Formula, Space group, System, Functional, Remark, Result
Mg3Cd2HgTe6, Cm, -1.5% uniaxial strain along [100], M06-SX, -, calculated energy gap 1.95 eV
ZnCN₂, R3̄m, -, r²SCAN+rVV10, -, a 3.222 angstrom; unit-cell edge length c 14.03 angstrom; ρ_calc 4.165 g/cm3; mean NN distance 1.463 angstrom; shortest N–X distance (X in the first shell) 1.228 angstrom; maximum distance from N to its first-shell neighbors 1.228 angstrom
Ba2MnO3, P-3m1, -, hybrid DFT (HSE06), -, largest local spin magnetic moment μ_spin 4.593 μ_B
GaScH₄F₂, I4/mmm, -, hybrid DFT (HSE06), doubtful, electron band mass 1.13 m₀
NiIrMnTa, Pmmm, on the lattice of VMnIrNi, WC, -, calculated energy gap 0.00 eV
khatyrkite (CuAl₂), -, -1.5% uniaxial strain along [100], EAM (force field), -, strain energy 1.627 meV per atom; longitudinal stress in uniaxial tension (+) or compression (−) -2.364 GPa
Co₆MoW, P6̄m2, -, MACE-MPA-0 (machine-learned potential), -, compression modulus 260 GPa
RbBrCl2, R-3m, -, rMGGAC, -, electron band mass 1.41 m₀